formula, method, remark, result
lone platinum atom on a free-standing one-layer 1T-HfS2 membrane with one missing S atom in the top face, r2SCAN+rVV10, this method missed its lab check, "binding energy (at its deepest site, against the free atom, positive if bound) 7.63 eV; energy relative to the free atom (at the transition state for passing through) -4.67 eV; energy relative to bulk Pt (at its deepest site) -1.52 eV; energy relative to bulk Pt (at the transition state for passing through) 1.44 eV; energy relative to an adatom on the pristine sheet (at its deepest site) -3.01 eV; energy relative to an adatom on the pristine sheet (at the transition state for passing through) -0.04 eV"
CH2CH* + O* -> CH2C* + OH* on Rh (211), rev-vdW-DF2, -, C-H distance in the transition state (breaking bond) 1.29 Å; H-O distance in the transition state (forming bond) 1.39 Å; magnitude of the transition state's imaginary frequency (rigid slab) 1236 cm-1; net Bader charge on the adsorbate in the transition state -0.85 e; zero-point correction to the forward barrier -0.17 eV